DFT results

Q: What does r²SCAN give for monoclinic P2Te2O9 (space group No. 9)?
A: The mean Bader charge (P) is 3.88 e, the mean Bader charge (Te) is 2.60 e and the mean Bader charge (O) is -1.44 e.

Task: estimate the r²SCAN+U result for orthorhombic RbBaMnO4 (space group No. 62).
Answer: mean Bader charge (Rb) 0.85 e, mean Bader charge (Ba) 1.64 e, mean Bader charge (Mn) 1.93 e and mean Bader charge (O) -1.11 e

Task: estimate the r²SCAN result for Sr3Al2SnSi (space group Imm2).
Answer: mean Bader charge (Sr) 1.34 e, mean Bader charge (Al) 0.25 e, mean Bader charge (Sn) -2.19 e and mean Bader charge (Si) -2.33 e

Q: What does r²SCAN give for monoclinic Pd8SiP2 (space group No. 12)?
A: The mean Bader charge (Pd) is -0.12 e, the mean Bader charge (Si) is 0.83 e and the mean Bader charge (P) is 0.05 e.

Task: estimate the r²SCAN+rVV10 result for AmICl (space group Pnma).
Answer: mean Bader charge (Am) 1.49 e, mean Bader charge (I) -0.69 e and mean Bader charge (Cl) -0.80 e

Task: estimate the r²SCAN result for orthorhombic Sr3Ca4Sn3N2 (space group No. 65).
Answer: mean Bader charge (Sr) 1.33 e, mean Bader charge (Ca) 1.35 e, mean Bader charge (Sn) -1.77 e and mean Bader charge (N) -2.04 e

Task: estimate the r²SCAN result for monoclinic EuV2O6 (space group No. 12).
Answer: mean Bader charge (Eu) 1.98 e, mean Bader charge (V) 2.26 e and mean Bader charge (O) -1.08 e

Q: What does r²SCAN give for monoclinic YMoN3 (space group No. 11)?
A: The mean Bader charge (Y) is 2.13 e, the mean Bader charge (Mo) is 2.34 e and the mean Bader charge (N) is -1.49 e.

Q: What does r²SCAN+U+rVV10 give for monoclinic RbCrI3 (space group No. 15)?
A: The mean Bader charge (Rb) is 0.85 e, the mean Bader charge (Cr) is 1.12 e and the mean Bader charge (I) is -0.66 e.

Task: estimate the r²SCAN+rVV10 result for orthorhombic Sr4SnBiO (space group No. 63).
Answer: mean Bader charge (Sr) 1.37 e, mean Bader charge (Sn) -1.98 e, mean Bader charge (Bi) -1.95 e and mean Bader charge (O) -1.55 e

Task: estimate the r²SCAN result for hexagonal Sc4AuSiC2 (space group No. 187).
Answer: mean Bader charge (Sc) 1.67 e, mean Bader charge (Au) -1.02 e, mean Bader charge (Si) -1.29 e and mean Bader charge (C) -2.19 e

Q: What does r²SCAN+rVV10 give for monoclinic SrBiCuSe3 (space group No. 11)?
A: The mean Bader charge (Sr) is 1.51 e, the mean Bader charge (Bi) is 1.22 e, the mean Bader charge (Cu) is 0.30 e and the mean Bader charge (Se) is -1.01 e.

Q: What does r²SCAN+rVV10 give for rhombohedral Cs4TlCl6 (space group No. 148)?
A: The mean Bader charge (Cs) is 0.86 e, the mean Bader charge (Tl) is 1.02 e and the mean Bader charge (Cl) is -0.75 e.

Task: estimate the r²SCAN result for B2 AuCd (space group No. 221).
Answer: mean Bader charge (Au) -0.57 e and mean Bader charge (Cd) 0.57 e

Task: estimate the r²SCAN result for Ca2Pt6P (space group C2/m).
Answer: mean Bader charge (Ca) 1.41 e, mean Bader charge (Pt) -0.51 e and mean Bader charge (P) 0.26 e

Task: estimate the r²SCAN result for cubic Ca3Rh4In4 (space group No. 217).
Answer: mean Bader charge (Ca) 1.41 e, mean Bader charge (Rh) -0.93 e and mean Bader charge (In) -0.13 e

Task: estimate the r²SCAN+U result for monoclinic CaFe(SO4)2 (space group No. 12).
Answer: mean Bader charge (Ca) 1.71 e, mean Bader charge (Fe) 1.62 e, mean Bader charge (S) 4.12 e and mean Bader charge (O) -1.44 e

Task: estimate the r²SCAN+U result for trigonal Ba3MnPu2O9 (space group No. 150).
Answer: mean Bader charge (Ba) 1.59 e, mean Bader charge (Mn) 1.67 e, mean Bader charge (Pu) 2.49 e and mean Bader charge (O) -1.27 e

Task: estimate the r²SCAN+rVV10 result for rhombohedral CaCd3Br8 (space group No. 166).
Answer: mean Bader charge (Ca) 1.55 e, mean Bader charge (Cd) 1.08 e and mean Bader charge (Br) -0.60 e

Q: What does r²SCAN give for orthorhombic Mg2PdAu5 (space group No. 55)?
A: The mean Bader charge (Mg) is 1.64 e, the mean Bader charge (Pd) is -0.39 e and the mean Bader charge (Au) is -0.58 e.

Q: What does r²SCAN give for ZnSnSi2O6 (space group C2/c)?
A: The mean Bader charge (Zn) is 1.38 e, the mean Bader charge (Sn) is 1.47 e, the mean Bader charge (Si) is 3.34 e and the mean Bader charge (O) is -1.59 e.

Q: What does r²SCAN give for tetragonal Sr2Cu4Ga3Ge (space group No. 115)?
A: The mean Bader charge (Sr) is 1.38 e, the mean Bader charge (Cu) is -0.43 e, the mean Bader charge (Ga) is -0.19 e and the mean Bader charge (Ge) is -0.45 e.

Q: What does r²SCAN give for tetragonal Gd2RuPt (space group No. 123)?
A: The mean Bader charge (Gd) is 1.45 e, the mean Bader charge (Ru) is -1.40 e and the mean Bader charge (Pt) is -1.50 e.

Task: estimate the r²SCAN result for tetragonal Y2Ni4AsP3 (space group No. 115).
Answer: mean Bader charge (Y) 1.77 e, mean Bader charge (Ni) -0.16 e, mean Bader charge (As) -0.39 e and mean Bader charge (P) -0.84 e